{"compound": "the gas-phase ion-pair formation e⁻ + Al(OSiH3) → Al⁺ + SiH3O⁻ + e⁻", "method": "r2SCAN-D4//ωB97X-D3(BJ)", "remark": "not checked against measurements", "thermodynamic energy threshold E_thr at 0 K [eV]": 8.76}
{"compound": "gas-phase dissociative electron attachment e⁻ + GaH2(SMe) → GaH2⁻ + SMe", "method": "PBE0-D3(BJ)//ωB97X-D3(BJ)", "remark": "not checked against measurements", "thermodynamic energy threshold E_thr at 0 K [eV]": 2.37}
{"compound": "loss of neutral PH3 on electron ionization of gas-phase In(PH3) to leave In⁺ and 2 free electrons", "method": "r2SCAN-D4//ωB97X-D3(BJ)", "remark": "not checked against measurements", "thermodynamic energy threshold E_thr at 0 K [eV]": 6.11}
{"compound": "gas-phase dissociative electron attachment e⁻ + InCl2(OEt) → InCl(OEt) + Cl⁻", "method": "B2GP-PLYP-D3(BJ)//ωB97X-D3(BJ)", "remark": "not checked against measurements", "thermodynamic energy threshold E_thr at 0 K [eV]": 0.14}
{"compound": "gas-phase dissociative ionization e⁻ + Mo(MeCp)(CO)(NO) → Mo(MeCp)(CO)⁺ + NO + 2 e⁻", "method": "B2GP-PLYP-D3(BJ)//ωB97X-D3(BJ)", "remark": "not checked against measurements", "thermodynamic energy threshold E_thr at 0 K [eV]": 10.26}
{"compound": "F atom elimination from SiF2(NCO) upon gas-phase electron capture to leave the SiF(NCO)⁻ anion", "method": "B2GP-PLYP-D3(BJ)//ωB97X-D3(BJ)", "remark": "not checked against measurements", "thermodynamic energy threshold E_thr at 0 K [eV]": 3.89}
{"compound": "the gas-phase dissociative electron attachment e⁻ + Mo(SiMe3)F5 → Mo(SiMe3)F4 + F⁻", "method": "B2GP-PLYP-D3(BJ)//ωB97X-D3(BJ)", "remark": "not checked against measurements; the neutral has a lower form", "thermodynamic energy threshold E_thr at 0 K [eV]": 0.25}
{"compound": "gas-phase DEA reaction SiF3(OSiH3) + e⁻ → SiF2(OSiH3) + F⁻", "method": "CCSD(T)//ωB97X-D3(BJ)", "remark": "not checked against measurements", "thermodynamic energy threshold E_thr at 0 K [eV]": 3.77}